[RPBE] Σ59 (7-13)[11-2] symmetric tilt grain boundary in fluorite CoSi2 (remark: not checked against measurements; may include another fault beside the boundary; a lower structure may exist): work of separation, W_sep = 2.55 J/m²
[r²SCAN+rVV10//rev-vdW-DF2] reaction RuCp2(g) + 5 N2H4(g) → Ru(s) + 10 HCN(g) + 10 H2(g) (remark: this method missed its lab check, putting depositions too far uphill): electronic reaction energy ΔE_r = 12.25 eV, reaction free energy at 200 °C with each gas at 1 bar = -0.19 eV, reaction free energy at 300 °C with each gas at 1 bar = -2.19 eV, reaction free energy at 400 °C with each gas at 1 bar = -4.23 eV
[HSE06] HfO2 film on the GaN(0001) substrate, Hf atom (bonded to 4 O at 1.96 to 2.18 Å and 2 N at 2.29 to 2.53 Å; 1.0 Å into the amorphous HfO2 from the interface at the N face (000-1) of GaN) in a stack (remark: one small model of the interface): ground-state IAO charge of Hf = 1.58 e
[r2SCAN] GaN, Na_{Ga} center, total magnetic moment 1 μB for q = -1 and 0 μB for q = -2 (remark: such energies were too low in their lab check): vertical emission energy for radiative electron capture at charge state -1 = 1.13 eV, optical ionization energy (vertical) for electron detrapping from charge -2 = 1.77 eV, E_em for hole capture at q = -2 (vertical, if radiative) = 0.60 eV, vertical optical ionization energy, hole to the valence band, initial charge state -1 = 1.23 eV
[harmonic transition-state theory on optB88-vdW//rev-vdW-DF2] bond scission of adsorbed OBO that gives BO* and O* on iridium (111) (remark: the same calculation in rev-vdW-DF2 missed its lab check on barriers): decadic logarithm of the forward rate coefficient in s⁻¹ at 200 °C = -3.9, decadic logarithm of the forward rate coefficient in s⁻¹ at 300 °C = -1.0, decadic logarithm of the forward rate coefficient in s⁻¹ at 400 °C = 1.0, log10(k_rev/s⁻¹) at 300 °C, per site at unit coverages = 4.0
[transition-state theory on optB88-vdW//r²SCAN+rVV10] clean Cu(111), reaction HfCp(NMe2)3 → Hf(C5H5)(NMe2)2* + NMe2* (HfCp(NMe2)3 = (cyclopentadienyl)tris(dimethylamido)hafnium) at a full inhibitor layer of pyridine (bound by pyridine → C5H4N* + ½ H2; 4.7 per nm²), less one molecule per cell,, A = 1.48 nm², P = 10 Pa (remark: not checked against measurements; from a constrained structure, not a true saddle; the final products' energy is unknown; with estimated vibrations): base-10 logarithm of the per-site net rate in s⁻¹ at 150 °C, assuming no competing reactions = -29.2, base-10 logarithm of the per-site net rate in s⁻¹ at 250 °C, assuming no competing reactions = -24.7, base-10 logarithm of the per-site net rate in s⁻¹ at 350 °C, assuming no competing reactions = -21.6
[r²SCAN+rVV10] trimethylaluminium adsorbed on the Ge(111) surface with each topmost Ge bonded to a single H, adsorbed as the whole molecule, 0.80 per square nanometre: E_def,surf = 0.02 eV, distortion energy of the adsorbate, E_dist,ads = 0.04 eV, ΔE_int of the deformed adsorbate and slab = -0.51 eV, dispersion component of the adsorption energy from the nonlocal correlation functional = -0.25 eV
[RPBE on PBEsol geometries] cubic Mo in Im-3m, Mo-site P impurity at the mixed dislocation (b = 1/2⟨111⟩, character angle 71°), Burgers vector b = 1/2⟨111⟩, ξ = ⟨111⟩, glide on (110), linear defect density of 1 per 8.1 Å (remark: the same calculation in r2SCAN missed its lab check in other metals): binding energy to the dislocation (positive = attractive) = 1.63 eV